Computed values

Within r2SCAN, Mg₃Pd₂Ag₂ [C2/m] is found to have a C_abs/V of a small sphere in water (400–700 nm) of 36 μm²/μm³ and a C_abs/V of a small sphere in water (700–1350 nm) of 1.8 μm²/μm³.
La₂FeInO₆ [P2₁/c] was studied in r²SCAN+U, where its EFG tensor eigenvalue V_zz for In equals 1.43 ×10²¹ V/m², its indium electric field gradient (EFG) asymmetry parameter equals 0.95, its absolute value of the nuclear quadrupole coupling constant of indium equals 26.7 MHz and its highest nuclear quadrupole resonance frequency of indium equals 4.11 MHz.
C₁₆H₁₁OCl [P1] was studied in r²SCAN+rVV10, where its calculated smallest direct band-gap energy E_g,dir equals 2.34 eV.
CeAgSi₂ [Cmcm] was studied in r2SCAN, where its ⟨V_Bader⟩(Ce) equals 21.1 Å3, its ⟨V_Bader⟩(Ag) equals 18.9 Å3 and its ⟨V_Bader⟩(Si) equals 19.5 Å3.
Within r²SCAN shifted to the HSE06 gap, SrZnOSe [Pnma] is found to have a long-wavelength refractive index of 2.12, a clamped-ion dielectric permittivity ε(∞) of 4.50, a refractive index at 589 nm of 2.21, an optical anisotropy Δn in the long-wavelength limit of 0.143, a birefringence at a wavelength of 589 nm of 0.179 and an Abbe number V_d of 17.
Within r²SCAN+U, V₂O₃ (vanadium trioxide) [P1] is found to have an average Bader charge of V of 1.93 e and an average Bader charge of O of -1.29 e.
Within r2SCAN, NaNb₁₃O₃₃ [C2/m] is found to have a bulk modulus of elasticity of 164 GPa.
Within r2SCAN, Ni3Rh3Pt2 [Pmmm] is found to have a product of resistivity and electron mean free path along the least favourable axis of 7.25 ×10⁻¹⁶ Ω m² and a spin polarization P of the electric current of -3 %.
AcOBr (actinium oxybromide) [P4/nmm] was studied in r2SCAN, where its ΔE(VB1–VB2) equals 0.00 eV.
Within r2SCAN, La₂FeRh₃As₄ [P-4m2] is found to have a Rh–As nearest-neighbor distance of 2.45 Å, a Fe–As nearest-neighbor distance of 2.52 Å and a La–As nearest-neighbor distance of 3.23 Å.
Within r2SCAN, ZrTiAgAu [P4mm] is found to have an elastic modulus c11 of 163 GPa, an elastic modulus c12 of 107 GPa, an elastic modulus c13 of 101 GPa, an elastic modulus c33 of 188 GPa, an elastic modulus c44 of 74.5 GPa and an elastic modulus c66 of 83.2 GPa.
Ag₃Zn₂Al₂ [P-1] was studied in r2SCAN, where its C_abs/V of a small sphere in water (400–700 nm) equals 9.2 μm²/μm³ and its C_abs/V of a small sphere in water (700–1350 nm) equals 2.5 μm²/μm³.
Within r²SCAN+rVV10, InSb3Se6 [P21/m] is found to have an elastic modulus c11 of 50.0 GPa, an elastic modulus c12 of 11.2 GPa, an elastic modulus c13 of 12.5 GPa, an elastic modulus c22 of 80.4 GPa, an elastic modulus c23 of 24.3 GPa and an elastic modulus c33 of 33.3 GPa.
Within HSE06, Pt2SnSe6 [C2/m] is found to have a calculated band gap of 1.0 eV.
Pt₁₂AgIn₃ [P4/mmm] was studied in r2SCAN, where its hyperbolic window width equals 0.00 eV and its absorptive part ε_2 of the interband dielectric function averaged from 800 to 2500 nm equals 52.
Within r2SCAN, LuTiGe [P4/nmm] is found to have a reflectance at 450 nm of 53 %, a reflectance at 550 nm of 49 %, a reflectance at 633 nm of 43 % and a reflectance at 650 nm of 42 %.